Computed values

When the neutral S vacancy (site 3 of 3) in NbW₃S₃Se₅ (Pm) (24-atom cell, from the pure elements) is calculated with HSE06 hybrid DFT (remark: doubtful: it includes the strain energy of another functional's geometry), the defect formation energy is 3.62 eV.